AlZrTaO6 (space group P42nm), (100) surface, 9.3 Å film
functional: HSE06
calculated smallest direct gap: 4.784 eV

Ga2AlN2P (space group Imm2), (100) surface, 10.2 Å film
functional: PBEsol+D3(BJ)
calculated smallest direct gap: 1.784 eV

HfSSe (space group C2/c)
functional: HSE12s
calculated smallest direct gap: 1.567 eV

Bi₃AsS₃(010) surface (space group P2₁/m), 6.2 Å thick
functional: LDA
calculated smallest direct gap: 0.405 eV

Cd₃S₂Te(112̄0) surface (space group P3m1), 8.5 Å thick
functional: HISS+SOC
calculated smallest direct gap: 2.398 eV

CsHO(100) surface (space group Pnma), 8.8 Å thick
functional: HSE06
calculated smallest direct gap: 3.986 eV

AuInTe2 (space group P21), (100) surface, 20.5 Å film
functional: LDA (VWN)
calculated smallest direct gap: 0.601 eV

hexagonal YH3O3 (space group P63/m), (0001) surface, 3.5 Å film
functional: r2SCAN
calculated smallest direct gap: 5.263 eV

Cd₂ZnWO₆ (space group P2₁/c)
functional: PBEsol
calculated smallest direct gap: 2.365 eV

TeO₃(101̄0) surface (space group R3̄c), 4.3 Å thick
functional: HSE06
remark: doubtful: the cells may differ in a second way, such as a distortion that only some of them made, so their differences needn't come from the stated change
calculated smallest direct gap: 3.327 eV

BaTiF₆(112̄0) surface (space group R3̄m), 14.8 Å thick
functional: vdW-DF-cx
calculated smallest direct gap: 4.636 eV

Mg2Zn3Se2Te3 (space group R3m), (11-20) surface, 6.4 Å film
functional: LDA
calculated smallest direct gap: 2.021 eV